Calculated properties

Compound & Space group & Case & Theory & Result \\
\hline
scandium palladium aluminum silicide Sc$_{3}$PdAl$_{3}$Si$_{2}$ & P$\bar{6}$2m & - & MACE-MPA-0 (machine-learned potential) & min. optical phonon freq. at Γ (imag. as negative) 118.9 cm-1 \\
zirconium niobium antimonide ZrNbSb & I4/mmm & - & hybrid DFT (HSE06) & min. optical phonon freq. at Γ (imag. as negative) 92.10 cm-1 \\
IrRhCdPb intermetallic & F$\bar{4}$3m & - & DFT (r2SCAN) & min. optical phonon freq. at Γ (imag. as negative) 103.5 cm-1 \\
CsMg$_{4}$PAs$_{2}$ & P4/mmm & - & DFT (r2SCAN) & min. optical phonon freq. at Γ (imag. as negative) 44.45 cm-1; average κ$_{L}$ at 300 K 2.469 W m-1 K-1; lattice contribution to the thermal conductivity normal to the c axis at 300 K 3.252 W m-1 K-1; c-axis component of the lattice thermal conductivity tensor at 300 K 0.903 W m-1 K-1; direction-averaged lattice contribution to the thermal conductivity at 300 K with every element isotopically pure 2.513 W m-1 K-1 \\
ordered GaSe$_{0.5}$S$_{0.5}$ & R3m & - & SevenNet-l3i5+D3(BJ) (machine-learned potential) & min. optical phonon freq. at Γ (imag. as negative) 14.69 cm-1 \\
Mo$_{2}$RuIr$_{5}$Al$_{4}$ intermetallic & I4/mmm & +0.8% strain applied along the [100] axis & PET-MAD-S 1.6 (machine-learned potential) & min. optical phonon freq. at Γ (imag. as negative) -109.2 cm-1 \\
nickel copper arsenide NiCuAs$_{2}$ & P$\bar{3}$m1 & - & DFT (LDA) & min. optical phonon freq. at Γ (imag. as negative) 112.1 cm-1 \\
La2Mn2O3Te2 & I4/mmm & -0.8% biaxial strain in the (100) plane & hybrid DFT (HSE06) & min. optical phonon freq. at Γ (imag. as negative) 63.22 cm-1 \\
calcium zinc oxide Ca$_{2}$ZnO$_{3}$ & P2$_{1}$/m & - & DFT (PBEsol) & min. optical phonon freq. at Γ (imag. as negative) 39.72 cm-1; average ε$_{∞}$ 4.321; isotropically averaged refractive index n(λ → ∞) 2.079 \\
Li$_{2}$SiS$_{3}$ & Cmc2$_{1}$ & at 2 GPa & DFT (PBEsol) & min. optical phonon freq. at Γ (imag. as negative) 81.88 cm-1; average ε$_{∞}$ 4.603; isotropically averaged refractive index n(λ → ∞) 2.146 \\
CaCu2SiS4 & I-42m & -0.8% uniaxial strain along [100] & hybrid DFT (HSE06) & min. optical phonon freq. at Γ (imag. as negative) 69.34 cm-1 \\
lithium copper bromide Li$_{4}$CuBr$_{5}$ & R3m & - & vdW-DF-cx & min. optical phonon freq. at Γ (imag. as negative) -25.85 cm-1 \\
Ga$_{5}$Al$_{2}$SbAs$_{6}$ & R3m & +3% strain applied along the [11$\bar{2}$0] axis & DFT (PBEsol) & min. optical phonon freq. at Γ (imag. as negative) 30.79 cm-1 \\
GaCl$_{2}$Br & C2/m & at 1.5 GPa & r2SCAN+D3(BJ) & min. optical phonon freq. at Γ (imag. as negative) 28.37 cm-1 \\
Ca$_{2}$PdAu intermetallic & Fm$\bar{3}$m & (110) in-plane biaxial strain of +1%, no out-of-plane cell relaxation & DFT (PBEsol) & min. optical phonon freq. at Γ (imag. as negative) 49.65 cm-1 \\
ZrTiPd & P4/nmm & -0.8% biaxial strain in the (001) plane & DFT (PBEsol) & min. optical phonon freq. at Γ (imag. as negative) 86.93 cm-1 \\
Na$_{2}$ScSbTe$_{4}$ & P2/m & - & PET-OMat-S (machine-learned potential) & min. optical phonon freq. at Γ (imag. as negative) 43.76 cm-1 \\
VNi intermetallic & P2$_{1}$/m & -1.6% strain applied along the [010] axis & DFT (PBEsol) & min. optical phonon freq. at Γ (imag. as negative) 134.0 cm-1 \\
gallium niobium oxide GaNbO$_{4}$ & Cmcm & - & DFT (r2SCAN) & min. optical phonon freq. at Γ (imag. as negative) 132.8 cm-1; average ε$_{∞}$ 3.873; isotropically averaged refractive index n(λ → ∞) 1.968 \\
Fe$_{2}$Pt intermetallic & Fd$\bar{3}$m & - & EAM (force field) & min. optical phonon freq. at Γ (imag. as negative) 60.06 cm-1 \\
TeOF$_{2}$ & P1 & - & PET-OMat-S+D3(BJ) (machine-learned potential) & min. optical phonon freq. at Γ (imag. as negative) 116.8 cm-1 \\
BiSb3Te6 & Cm & - & PET-OMAD-S+D3(BJ) (machine-learned potential) & min. optical phonon freq. at Γ (imag. as negative) 35.64 cm-1 \\
MgCdZn2O4 & Amm2 & - & DFT (PBEsol) & min. optical phonon freq. at Γ (imag. as negative) 47.90 cm-1 \\
barium strontium tantalum oxide Ba$_{3}$SrTa$_{2}$O$_{9}$ & P$\bar{3}$m1 & (0001) in-plane biaxial strain of +2%, no out-of-plane cell relaxation & DFT (PBEsol) & min. optical phonon freq. at Γ (imag. as negative) -99.61 cm-1; average ε$_{∞}$ 4.381; isotropically averaged refractive index n(λ → ∞) 2.093; birefringence (n$_{e}$ − n$_{o}$) -0.091 \\
Hf4Te3Se & C2 & - & PET-OMat-S (machine-learned potential) & min. optical phonon freq. at Γ (imag. as negative) 64.31 cm-1 \\
Mg2BrI3 & Pm & -1.5% uniaxial strain along [010] & DFT (LDA) & min. optical phonon freq. at Γ (imag. as negative) 63.92 cm-1 \\
Co$_{4}$Ni$_{2}$AlIn$_{5}$ intermetallic & I4/mmm & - & hybrid DFT (HSE06) & min. optical phonon freq. at Γ (imag. as negative) 88.99 cm-1 \\
ZnCd4S2Te3 & R3m & - & DFT (r2SCAN) & min. optical phonon freq. at Γ (imag. as negative) 22.24 cm-1 \\
thortveitite-type In$_{2}$Si$_{2}$O$_{7}$ & - & -0.8% strain applied along the [010] axis & DFT (PBEsol) & min. optical phonon freq. at Γ (imag. as negative) 106.5 cm-1; average ε$_{∞}$ 3.513; isotropically averaged refractive index n(λ → ∞) 1.874 \\
Sn2HfSiO8 & Cmmm & - & PET-MAD-S 1.6+D3(BJ) (machine-learned potential) & min. optical phonon freq. at Γ (imag. as negative) 85.37 cm-1; average κ$_{L}$ at 300 K 14.88 W m-1 K-1; direction-averaged lattice contribution to the thermal conductivity at 300 K with every element isotopically pure 15.14 W m-1 K-1 \\
yttrium iron gallium carbide YFe$_{2}$Ga$_{2}$C & P4/mmm & - & DFT (PBEsol) & min. optical phonon freq. at Γ (imag. as negative) 130.6 cm-1 \\
YCoAl$_{2}$ intermetallic & Cmcm & - & HISS & min. optical phonon freq. at Γ (imag. as negative) 117.0 cm-1 \\